With r²SCAN, we obtain for the strontium nickel scandium oxide Sr3NiScO6 (#167) (remark: the magnetic order is undecided) a magnetic moment per atom of 0.09 μB per atom.
With vdW-DF3-opt2, we obtain for β-zirconium nitride bromide a magnetic moment per atom of 0.00 μB per atom.
With r²SCAN, we obtain for Re4As6S3 (#160) a magnetic moment per atom of 0.00 μB per atom.
Calculations on Hg3SbF6 (#162) with r²SCAN+rVV10 yield a magnetic moment per atom of 0.00 μB per atom.
Calculations on C40 titanium disilicide with r²SCAN yield a magnetic moment per atom of 0.00 μB per atom.
With r²SCAN, we obtain for the rubidium sodium cadmium oxide RbNaCdO2 (#119) a magnetic moment per atom of 0.00 μB per atom.
With r²SCAN+rVV10, we obtain for the cesium sodium strontium chloride CsNaSr2Cl6 (#31) a magnetic moment per atom of 0.00 μB per atom.
With r²SCAN, we obtain for Rb4C5O10 (#38) a magnetic moment per atom of 0.00 μB per atom.